First-principles data

| Crystal | Method | Shear modulus μ [GPa] | E [GPa] | Poisson ratio | ρ_calc [g cm⁻³] | Bulk modulus −V(∂P/∂V) [GPa] | Universal anisotropic index |
|---|---|---|---|---|---|---|---|
| cubic antiperovskite Ca₃SnO | DFT (r2SCAN) | 51.7 | 121 | 0.17 | 3.79 | 60.4 | 0.04 |